Simulation summary

With a mean-field microkinetic model on RPBE//rev-vdW-DF2 (worse than guessing on published processes), we obtain for thermal ALD of RuAl on Al-terminated RuAl(100) from Ru(acac)3, then AlH3(N(CH3)3) (doses: 10 Pa for 2 s then 100 Pa for 10 s, with 5 s purges, acac: acetylacetonate) (remark: this model missed its lab check; the model has no sink for the precursor's carbon, so any that stays limits growth; some by-products' volatility is assumed; saturation is unsure, as dense layers rebuild the surface; the cycles deposit an excess of the co-reactant's metal; the co-reactant alone keeps depositing its own metal) a net GPC (Al, 300 °C) of 1400 atoms/nm², a net GPC (Ru, 300 °C) of 0.018 atoms/nm², a net GPC (Al, 400 °C) of 51000 atoms/nm² and a net GPC (Ru, 400 °C) of 0.00 atoms/nm².
Calculations on thermal ALD of TiAl on Al-terminated γ-TiAl(110) from Ti(N(CH3)2)3Cp, then AlH(CH3)2 (doses: 10 Pa for 2 s then 100 Pa for 10 s, with 5 s purges) with a mean-field microkinetic model on rev-vdW-DF2 (worse than guessing on published processes) (remark: this model missed its lab check; the model has no sink for the precursor's carbon, so any that stays limits growth; no growth of TiAl, with solid TiC favoured; that may be false, as this functional puts deposition too far uphill; not yet steady) yield a net GPC (Al, 200 °C) of 0.093 atoms/nm² and a net GPC (Ti, 200 °C) of 0.00 atoms/nm².
Calculations on thermal ALD of Al3Sc on Al/Sc-terminated Al3Sc(111) from Sc(Me-amd)Cp2, then Al(CH3)3, then H2 (doses: 10 Pa for 2 s then 100 Pa for 10 s then 100 Pa for 10 s, with 5 s purges, Me-amd: N,N'-dimethylacetamidinate) with a mean-field microkinetic model on optB88-vdW//rev-vdW-DF2 (worse than guessing on published processes) (remark: this model missed its lab check; the model has no sink for the precursor's carbon, so any that stays limits growth; saturation is unsure, as dense layers rebuild the surface; the cycles deposit an excess of the co-reactant's metal, with solid AlN favoured; the co-reactant alone keeps depositing its own metal) yield a net GPC (Al, 400 °C) of 2.9 atoms/nm² and a net GPC (Sc, 400 °C) of 0.00 atoms/nm².
Calculations on thermal ALD, film: CoAl, starting surface: CoAl(110), mixed Al/Co termination, pulse sequence: Co(CH2CHCH2)(CO)3, AlH(CH3)2 (doses: 10 Pa for 2 s then 100 Pa for 10 s, with 5 s purges) with a mean-field microkinetic model on RPBE//rev-vdW-DF2 (worse than guessing on published processes) (remark: this model missed its lab check; growth from the precursor alone may be false; the model has no sink for the precursor's carbon, so any that stays limits growth; no growth of CoAl, with solid C favoured; that may be false, as this functional puts deposition too far uphill) yield a net GPC (Al, 100 °C) of 0.00 atoms/nm², a net GPC (Co, 100 °C) of 0.00 atoms/nm², a net GPC (Al, 200 °C) of 0.00 atoms/nm² and a net GPC (Co, 200 °C) of 0.00 atoms/nm².
With a mean-field microkinetic model on RPBE//rev-vdW-DF2 (worse than guessing on published processes), we obtain for thermal ALD of Al3Ti on Al-terminated Al3Ti(110) from Ti(N(CH3)2)2Cl2, then Al(C2H5)3 (doses: 10 Pa for 2 s then 100 Pa for 10 s, with 5 s purges) (remark: this model missed its lab check; growth from the precursor alone may be false; the model has no sink for the precursor's carbon, so any that stays limits growth; saturation is unsure, as dense layers rebuild the surface; no growth of Al3Ti, with solid TiC favoured; that may be false, as this functional puts deposition too far uphill) a net GPC (Al, 100 °C) of 0.00 atoms/nm² and a net GPC (Ti, 100 °C) of 0.00 atoms/nm².
With a mean-field microkinetic model on RPBE//rev-vdW-DF2 (worse than guessing on published processes), we obtain for thermal ALD of RhAl on Al/Rh-terminated RhAl(110) from Rh(C2H4)2Cp, then Al(CH3)2Cl, then H2 (doses: 10 Pa for 2 s then 100 Pa for 10 s then 100 Pa for 10 s, with 5 s purges) (remark: this model missed its lab check; the model has no sink for the precursor's carbon, so any that stays limits growth; no growth of RhAl; that may be false, as this functional puts deposition too far uphill; not yet steady) a net GPC (Al, 300 °C) of 0.0052 atoms/nm², a net GPC (Rh, 300 °C) of 0.00 atoms/nm², a net GPC (Al, 400 °C) of 0.026 atoms/nm² and a net GPC (Rh, 400 °C) of 0.00 atoms/nm².
With a mean-field microkinetic model on rev-vdW-DF2 (worse than guessing on published processes), we obtain for thermal ALD of CuAl2 on Al-terminated θ-CuAl2(001) from Cu(hfac)(vtms), then AlCl3, then H2 (doses: 10 Pa for 2 s then 100 Pa for 10 s then 100 Pa for 10 s, with 5 s purges, hfac: hexafluoroacetylacetonate, vtms: vinyltrimethylsilane, SiC5H12) (remark: this model missed its lab check; the model has no sink for the precursor's carbon, so any that stays limits growth; saturation is unsure, as dense layers rebuild the surface; no growth of CuAl2, with solid Al2O3 favoured; that may be false, as this functional puts deposition too far uphill; not yet steady) a net GPC (Al, 200 °C) of 0.00 atoms/nm², a net GPC (Cu, 200 °C) of 0.00 atoms/nm², a net GPC (Al, 300 °C) of -0.033 atoms/nm² and a net GPC (Cu, 300 °C) of -0.015 atoms/nm².
With a mean-field microkinetic model on RPBE//rev-vdW-DF2 (worse than guessing on published processes), we obtain for thermal ALD of NiAl on Al/Ni-terminated NiAl(110) from NiCp(NO), then Al(N(CH3)2)3, then H2 (doses: 10 Pa for 2 s then 100 Pa for 10 s then 100 Pa for 10 s, with 5 s purges) (remark: this model missed its lab check; the model has no sink for the precursor's carbon, so any that stays limits growth; saturation is unsure, as dense layers rebuild the surface; no growth of NiAl, with solid C favoured; that may be false, as this functional puts deposition too far uphill) a net GPC (Al, 100 °C) of 0.00 atoms/nm² and a net GPC (Ni, 100 °C) of 0.00 atoms/nm².